DFT results

Q: What does WC give for a neutral Hf vacancy in HfTiC2 in P4/nmm (32-atom cell)?
A: The density of electronic states g(E) within roughly 0.4 eV on either side of the Fermi level is 0.241 states/eV per atom.

Task: estimate the DFT-PBEsol result for a (100)-oriented slab of Sr2Pd2Bi3 (approximately 11 Å thick, indexed in the ordered unit cell, with As on the outermost Bi sites).
Answer: mean distance to the closest neighbouring atom 2.791 Å, distance between the outermost atomic planes 8.032 Å and separation between a replacement atom and the closest atom in the rest of the thin film 2.465 Å

Q: What does DFT-r2SCAN give for a (100)-oriented slab of LaIrAl3 (around 9 angstroms thick, outermost aluminum swapped out for gallium)?
A: The vacuum work function is 3.9 eV.

Task: estimate the DFT-HSE06 result for a neutral vacant Cu site (VCu) in tetragonal Ag3CuI4 in I-42m (32 atoms per supercell, pure elements as reference) (remark: doubtful: it includes the strain energy of another functional's geometry).
Answer: defect formation enthalpy ΔH_f 1.2 eV

Q: What does DFT-PBEsol give for the (100) surface of NbNiSi in P4/nmm (3.5 Å film)?
A: The vacuum work function is 4.4 eV.

Task: estimate the BLYP result for monoclinic HfTaWSn in Pm (remark: doubtful: it includes the strain energy of another functional's geometry).
Answer: mixing enthalpy with respect to P21/m HfW2Sn and P21/m HfTa2Sn -32.97 meV atom⁻¹

Q: What does r2SCAN+D4 give for Mg3Ag12Al in P4/mmm?
A: The density of electronic states g(E) within roughly 0.4 eV on either side of the Fermi level is 0.287 states/eV per atom.

Task: estimate the SevenNet-l3i5 (machine-learned potential) result for a neutral In vacancy in Sc2InAlN4 in P4/mmm (32-atom cell, from the pure elements).
Answer: defect formation enthalpy ΔH_f 2.4 eV

Task: estimate the DFT-PBEsol result for Pb substituting for Pt (11-fold site) in Pt2Ge in P31m (1 in 18).
Answer: substitutional energy 1.4 eV

Q: What does HISS give for the (10-10) surface of K2Pb2Ge2O7 in P-3 (10.0 Å film)?
A: The ionization potential is 5.9 eV.

Task: estimate the DFT-HSE06 result for Br on the O site (BrO) (3-fold site) in monoclinic LuSeO3F in P21/m (1 in every 12 substituted) (remark: doubtful: differences from other cells or methods may come from unequal k-meshes, smearings or other settings).
Answer: largest single-site spin moment (m_max) 0.180 Bohr magnetons

Q: What does DFT-PBEsol give for Lu on the La site (LuLa) (6-fold site) in monoclinic La3AgO6 in P2/m (1 in every 12 substituted)?
A: The substitutional energy is 0.1 eV.

Q: What does DFT-PBEsol give for N on the O site (NO) (site 3 of 3) in orthorhombic Cs3ReO5 in Cmcm (1 in every 20 substituted)?
A: The total magnetization of the cell is 1 Bohr magnetons and the largest single-site spin moment (m_max) is 0.605 Bohr magnetons.

Experiment gives Zr5Al3 (phase not stated) a work function of 3 eV (1550 K, approximate).
Task: estimate the DFT-r2SCAN result for the (101) facet of tetragonal Zr5Al3 in I4/mcm (slab thickness = 4.8 Å).
Answer: vacuum work function 3.7 eV

Task: estimate the PBEsol+D3(BJ) result for the (101) facet of tetragonal Ag2In2Sn in P4/mbm (slab thickness = 9.1 Å).
Answer: vacuum work function 4.1 eV

Task: estimate the DFT-r2SCAN result for the (100) facet of tetragonal Ca2Zn3 in P4/mbm (slab thickness = 10.6 Å).
Answer: mean distance to the closest neighbouring atom 2.783 Å, vertical distance between the film's topmost and bottommost nuclei 9.810 Å and minimum interatomic distance 2.555 Å